First-principles data

MnPt₄Zn₃ (Pmmm, #47)
functional: HSE06 hybrid DFT
longitudinal speed of sound in a polycrystal: 4.325 km/s
transverse speed of sound in a polycrystal: 2.218 km/s
elastic Debye temperature: 303.1 K

Sr3Mg3Sn2O (P1)
functional: DFT (PBEsol)
longitudinal speed of sound in a polycrystal: 3.966 km/s
transverse speed of sound in a polycrystal: 2.316 km/s
elastic Debye temperature: 259.4 K

B1 SrS
functional: PET-MAD-S 1.6 (machine-learned potential)
longitudinal speed of sound in a polycrystal: 5.287 km/s
transverse speed of sound in a polycrystal: 3.135 km/s
elastic Debye temperature: 341.9 K

MgAgSn (F-43m, #216)
functional: PET-MAD-S 1.6 (machine-learned potential)
longitudinal speed of sound in a polycrystal: 3.875 km/s
transverse speed of sound in a polycrystal: 1.960 km/s
elastic Debye temperature: 231.1 K

ordered Hf₅Zn₂Al₀.₅Ga₀.₅ (Cmmm, #65)
functional: DFT (PBEsol)
remark: doubtful: it relaxed to a cell whose proportions differ from the given one's by over 8%
longitudinal speed of sound in a polycrystal: 3.917 km/s
transverse speed of sound in a polycrystal: 2.055 km/s
elastic Debye temperature: 259.0 K

AlTaNbW₅ (Pm, #6)
functional: DFT (PBEsol)
longitudinal speed of sound in a polycrystal: 4.973 km/s
transverse speed of sound in a polycrystal: 2.528 km/s
elastic Debye temperature: 334.7 K

Sc₂Al₃SiGe (Cm, #8)
functional: DFT (PBEsol)
longitudinal speed of sound in a polycrystal: 7.103 km/s
transverse speed of sound in a polycrystal: 4.323 km/s
elastic Debye temperature: 552.8 K

Nb₆Co₂BiSb (Pm, #6)
functional: DFT (PBEsol)
longitudinal speed of sound in a polycrystal: 4.996 km/s
transverse speed of sound in a polycrystal: 2.515 km/s
elastic Debye temperature: 321.9 K